{"compound": "F-terminated α-cristobalite SiO2(101) (4.9 F nm⁻²)", "system": "etch step (*O)3SiF + HCl(g) → (*O)2SiClF + *OH (HCl breaking the Si-O back bond), 1.63 nm² surface cell", "method": "HSE06-D3(BJ)//r2SCAN+rVV10 with a CCSD(T) cluster correction", "remark": "r2SCAN+rVV10 missed its lab check on barriers", "activation energy from the adsorbed state [eV]": 1.71, "transition-state energy minus the sum of the isolated reactant energies [eV]": 1.53, "Ea (reverse) [eV]": 0.61, "effective activation energy Ea,eff (greatest rise from any state to any later state) [eV]": 1.71}